First-principles data

1. barium nickelate (BaNiO3) [P6_3mc, hexagonal], +1% biaxial strain in the (0001) plane: r2SCANh theoretical VBM–CBM gap 2.74 eV
2. rubidium sodium hydride (RbNa2H3) [Immm, orthorhombic], +1.5% uniaxial strain along [001]: rSCAN theoretical minimum direct band gap 3.532 eV
3. Nb-W-Mo compound Nb3W2Mo [P2/m, monoclinic], +0.75% uniaxial strain along [001]: DFT (r2SCAN) length of lattice vector a 2.787 Å, unit-cell parameter b 4.549 Å, c lattice constant 7.953 Å, mass per unit volume 12.23 g cm⁻³, mean nearest-neighbor separation 2.733 Å, minimum first-shell coordination distance d_min of W 2.692 Å
4. LaYBi2O4Se2 [Amm2, orthorhombic]: DFT (r2SCAN) mass per unit volume 7.650 g cm⁻³, mean nearest-neighbor separation 2.461 Å, length of lattice vector a 5.526 Å, unit-cell parameter b 5.524 Å, c lattice constant 12.34 Å, mean nearest-neighbour (NN) distance of lanthanum for a coordination number of 4 2.434 Å
5. titanium vanadium carbide (Ti2VC3) [P-3m1, trigonal]: revTPSS mean atomic volume 9.6 Å³ per atom
6. Be3ZnSeTe3 [R3m]: r2SCAN+rVV10 mean atomic volume 22.5 Å³ per atom
7. Au-Cu-Hg compound AuCu3Hg4 [P4/mmm, tetragonal]: SG4 formation energy 0.10 eV atom⁻¹
8. CsNaMoCl6 [P312]: HSE12s largest on-site spin moment 1.743 Bohr magnetons
9. LiNbO3-type zinc metastannate, +2.25% uniaxial strain along [0001]: r2SCAN+D3(BJ)-ATM static relative permittivity 15.8
10. WSe3 [Pm-3m]: PET-OMAD-S (machine-learned potential) mean atomic volume 29.1 Å³ per atom
11. HfOTe [P4/nmm, tetragonal]: B1WC theoretical VBM–CBM gap 1.73 eV
12. copper cadmium lead sulfide (Cu2CdPbS4) [I-42m, tetragonal], on the lattice of Cu2CdGeS4: DFT (r2SCAN) (remark: without LO-TO splitting) ω_max(Γ) 357 1/cm
13. BaZnSiGe2 [I4mm]: PET-OMat-S (machine-learned potential) Voigt–Reuss–Hill shear modulus 24.94 GPa, Young's modulus E in the Hill approximation 64.86 GPa, elastic stiffness c11 82.68 GPa, elastic stiffness c12 48.22 GPa, elastic stiffness c13 34.11 GPa, elastic stiffness c33 88.99 GPa
14. mercury gallium chloride (HgGaCl4) [P-1, triclinic]: rVV10 theoretical minimum direct band gap 2.558 eV
15. Y2TaNbO8 [C2]: DFT (PBEsol) formation energy -3.33 eV atom⁻¹
16. CaCd2In [Fm-3m], on the lattice of CaAg2In: r2SCAN-L (remark: doubtful) mean Fermi velocity ⟨vF⟩ 10.45 10⁵ m/s